Compound; Functional; Remark; Result
the gas-phase reaction In(OEt)3 → In(OEt)2 + OEt; ωB97M-V//PBE0-D3(BJ); not checked against measurements; "bond dissociation enthalpy at 298 K 286.6 kJ/mol; Gibbs energy of reaction at 298 K and 1 bar 229 kJ/mol; Gibbs energy of reaction at 500 K and 1 bar 188 kJ/mol; Gibbs energy of reaction at 700 K and 1 bar 147 kJ/mol"
gas-phase reaction SnCl2(OH)2 → SnCl(OH)2 + Cl; CCSD(T)//PBE0-D3(BJ); -; bond dissociation enthalpy at 298 K 357.3 kJ/mol
gas-phase reaction As(NH2)3 → As(NH2)2 + NH2; CCSD(T)//PBE0-D3(BJ); not checked against measurements; bond dissociation enthalpy at 298 K 294.2 kJ/mol
gas-phase reaction Hf(NEtMe)(OMe)3 → Hf(NEtMe)(OMe)2 + OMe; CCSD(T)//PBE0-D3(BJ); not checked against measurements; bond dissociation enthalpy at 298 K 496.7 kJ/mol
gas-phase reaction ZnFCl → ZnCl + F; r²SCAN-D4//PBE0-D3(BJ); -; bond dissociation enthalpy at 298 K 498.4 kJ/mol
gas-phase reaction NbF4(NCO) → NbF4 + NCO; CCSD(T)//PBE0-D3(BJ); not checked against measurements; bond dissociation enthalpy at 298 K 370.0 kJ/mol
gas-phase reaction PBr → P + Br; ωB97M-V//PBE0-D3(BJ); -; "bond dissociation enthalpy at 298 K 267.4 kJ/mol; Gibbs energy of reaction at 298 K and 1 bar 241 kJ/mol; Gibbs energy of reaction at 500 K and 1 bar 222 kJ/mol; Gibbs energy of reaction at 700 K and 1 bar 203 kJ/mol"
the gas-phase reaction WCl5I → WCl5 + I; ωB97M-V//PBE0-D3(BJ); "unsure, as CCSD(T) disagrees; spin-orbit coupling is treated only roughly"; "bond dissociation enthalpy at 298 K 25.3 kJ/mol; Gibbs energy of reaction at 298 K and 1 bar -17 kJ/mol; Gibbs energy of reaction at 500 K and 1 bar -45 kJ/mol; Gibbs energy of reaction at 700 K and 1 bar -74 kJ/mol"